{"compound": "orthorhombic AlGa2N3", "space_group": "Imm2", "method": "r²SCAN", "total magnetic moment per atom [μB/atom]": 0.00}
{"compound": "orthorhombic Cu5Pt7", "space_group": "Pmm2", "method": "r²SCAN", "enthalpy of formation [eV per atom]": -0.13}
{"compound": "hexagonal Sr5Si7", "space_group": "P-62m", "method": "r2SCAN+rVV10", "enthalpy of formation [eV per atom]": -0.49}
{"compound": "cubic In4GeSe4", "space_group": "Pa-3", "method": "r2SCAN+rVV10", "enthalpy of formation [eV per atom]": -0.57}
{"compound": "rhombohedral W3Nb5", "space_group": "R-3m", "method": "r²SCAN", "hyperbolic bandwidth [eV]": 0.00, "CIELAB chroma C*ab": 1, "lightness in CIE L*a*b* colour space": 79.8, "a*": 0.00, "b* color value (+ yellow, − blue)": 1, "smallest principal plasma frequency ħω_p [eV]": 6.70}
{"compound": "cubic ScBiBa2O6", "space_group": "Fm-3m", "method": "r2SCANh", "ion-clamped dielectric constant": 4.36, "min. optical phonon freq. (Γ point) [cm^-1]": 51, "highest phonon frequency at Γ with the non-analytical term correction [cm^-1]": 731}
{"compound": "orthorhombic Sn2Sc", "space_group": "Cmcm", "method": "r²SCAN", "crystal density [g/cm^3]": 6.62, "energy relative to the most stable decomposition products [meV/atom]": -9, "atomization energy per atom [eV per atom]": 3.99, "N(EF) [per eV per atom]": 0.42}
{"compound": "rhombohedral As2Te2S", "space_group": "R-3m", "method": "HSE", "calculated band gap Eg [eV]": 1.01}
{"compound": "dugganite-type V2Zn3Pb3TeO14", "system": "gap: HSE06, wavelength: 589, thickness: 500", "expt.": "V2Zn3Pb3TeO14 (cheremnykhite): refractive index = 1.997 (at 589 nm, greatest principal value)", "method": "r2SCAN with independent particles and HSE06's gap, at long wavelengths", "n(0) (IPA)": 2.021, "static birefringence Δn (IPA)": 0.007}
{"compound": "Y2MnS4", "space_group": "Cmc21", "method": "Boltzmann equation in r2SCAN", "fraction of the phonon thermal conductivity carried by interband tunneling at 300 K (r2SCAN BTE) [%]": 13.68, "r2SCAN Boltzmann-equation mean phonon linewidth relative to frequency at 300 K [%]": 3.44}
{"compound": "Li2CeN2", "space_group": "P-3m1", "method": "r²SCAN", "maximum directional lattice thermal conductivity at 300 K from the Boltzmann transport equation with r2SCAN [W m⁻¹ K⁻¹]": 8.52}
{"compound": "cubic AlFe3H", "space_group": "Pm-3m", "method": "r²SCAN", "total magnetic moment per atom [μB/atom]": 1.46}